First-principles data

AgAuHgSiTe₄ (space group I4̄, No. 82)
functional: HSE06
remark: doubtful: it includes the strain energy of another functional's geometry
ΔE_mix vs. I4̄2m Ag₂HgSiTe₄ and I4̄2m Au₂HgSiTe₄: 1.005 meV/atom